Computed values

r2SCAN run on La2Au2Ga3 [C2/m] finished: lanthanum electric field gradient (V_zz) = 4.66 ×10²¹ V/m², η_Q(La) = 0.46, La quadrupolar coupling constant C_Q (absolute value) = 23.2 MHz, highest nuclear quadrupole resonance frequency of lanthanum = 4.86 MHz
r2SCAN+rVV10 run on SrNb₄Se₈ [C2/m, no. 12] finished: unscreened plasma frequency = 0.33 eV, Fermi-surface rms average of v_F = 1.52 ×10⁵ m/s, resistivity–mean free path product (ρλ) = 767 ×10⁻¹⁶ Ω m², ω_p,min = 0.18 eV, ω_p,max = 0.43 eV, ρ_0λ along the best axis = 432 ×10⁻¹⁶ Ω m²
r2SCAN run on NaCuF2 [R-3m] finished: E(VB) − E(VB−1) = 0.64 eV
r2SCAN run on TbB₂C₂ [P4/mbm, no. 127] finished: formation energy from the elements = -0.55 eV atom⁻¹
r2SCAN run on Sm₃Re₂O₉ [P1̄, no. 2] (remark: 4f levels left out) finished: ΔE_hull = 5 meV atom⁻¹, density ρ = 8.86 g/cm3, ΔE_f with SOC = -2.847 eV atom⁻¹
r2SCAN run on Sr₂Ni₄InGe₃ [P4̄m2, no. 115] finished: In quadrupolar coupling constant C_Q (absolute value) = 132 MHz, highest nuclear quadrupole resonance frequency of indium = 22.0 MHz
r2SCAN run on Sr2Pt4Si3Sb [P-4m2] finished: d_NN(Pt–Si) = 2.43 Å, d_NN(Pt–Sb) = 2.62 Å, d_NN(Sr–Pt) = 3.31 Å
r2SCAN run on Sc4CSe3 [I4/mmm] finished: interband ε_2 at 3 eV = 6.1, interband ε_2 at 5 eV = 9.0
r2SCAN shifted to the HSE06 gap run on baddeleyite-type hafnium(IV) oxide finished: 589 nm refractive index for polarization 9° off the c-axis = 2.05, refractive index n_b at 589 nm = 2.11, refractive index n for 589 nm light polarised nearly normal to the b–c plane = 2.12; vs expt.: HfO2 (monoclinic, P21/c): refractive index = 1.88 (film, at 630 nm, sputtered 120 min, 410 nm thick, spectrophotometry)
r2SCAN run on TiCo₅Ga₂ [I4/mmm, no. 139] finished: formation energy from the elements = -0.20 eV atom⁻¹
HSE06 run on RbPuSnCl6 [P312] finished: calculated bandgap = 3.44 eV
r2SCAN run on LaIr₆Ge₃Si [P6̄m2, no. 187] finished: real dielectric function ε_1(633 nm) = 12, ε″(633 nm) = 20
r2SCAN run on BaCuInSn₂ [Imm2, no. 44] finished: bulk elastic modulus = 52 GPa
r2SCAN run on Ca2MgZn4Ga3 [P-4m2] finished: mean imaginary dielectric constant ε₂ due to interband transitions at wavelengths of 800 to 2500 nm = 24
HSE06 run on PuPd₂PH [Cmcm, no. 63] finished: calculated bandgap = 0.00 eV
r2SCAN + SOC run on Zn₃P₂ (trizinc diphosphide) [Ia3̄, no. 206] finished: spin-orbit split-off energy = 0.033 eV, SOC-induced valence-band spin splitting = 0.00 meV, valence-band spin-splitting coefficient α = 0.00 eV Å, spin-orbit split-off energy of the conduction band = 0.006 eV, spin splitting Δ_CB = 0.00 meV
r2SCAN run on Na₃AgHf₂Se₆ [C2/m, no. 12] finished: average atomic basin volume of sodium from Bader analysis = 9.5 Å^3, average atomic basin volume of silver from Bader analysis = 20.0 Å^3, average atomic basin volume of hafnium from Bader analysis = 13.4 Å^3, average atomic basin volume of selenium from Bader analysis = 34.2 Å^3
r2SCAN run on Zr2GaSi [P21/m] (remark: metallic, and in good metals electrons carry most of the heat) finished: Pugh ratio (K/G) = 1.52, speed of longitudinal sound waves = 6.33 km/s, S-wave velocity V_S = 3.75 km/s, v_m = 4.15 km/s, Debye characteristic temperature = 468 K, minimal lattice thermal conductivity (k_min) = 1.1 W/(m·K)
r2SCAN+rVV10 run on CsAgSb₂Cl₈ [P1̄, no. 2] finished: formation energy from the elements = -1.23 eV atom⁻¹
r2SCAN run on YZrCu [P4/nmm, no. 129] finished: color coordinate L* = 77, a* value = 5, b* coordinate in CIELAB colour space = 5, CIE 1976 a,b chroma = 6
r2SCAN run on LaPt2Sn2 [P21/m] finished: C11 = 161 GPa, C12 = 79.2 GPa, C13 = 107 GPa, C22 = 163 GPa, C23 = 99.4 GPa, C33 = 154 GPa
r2SCAN run on Ca₂GaN [Cmcm, no. 63] finished: Ga 4s PDOS per atom integrated over occupied states = 1.4, Ga 4s-band center vs. E_F (occupied states) = -5.78 eV, Ga 4p PDOS per atom integrated over occupied states = 2.4, Ga 4p-band center vs. E_F (occupied states) = -1.84 eV, N 2p PDOS per atom integrated over occupied states = 4.8, N 2p-band center vs. E_F (occupied states) = -1.31 eV
r2SCAN run on NiPtAu₂ [R3m, no. 160] finished: nickel electric field gradient (V_zz) = -2.30 ×10²¹ V/m², η_Q(Ni) = 0.00, Ni quadrupolar coupling constant C_Q (absolute value) = 9.02 MHz, highest nuclear quadrupole resonance frequency of nickel = 4.51 MHz
r2SCAN run on Cu9Al2Ge [P4/mmm] finished: aluminum electric field gradient (V_zz) = 0.00 ×10²¹ V/m²